We ran r²SCAN+rVV10 on MgCO3·5H2O (space group P-1, No. 2) and found that its elastic shear modulus is 16 GPa and its E is 40 GPa. We ran r²SCAN+U on Cr2TcO6 (space group P4_2/mnm, No. 136) and found that its elastic shear modulus is 117 GPa and its E is 301 GPa.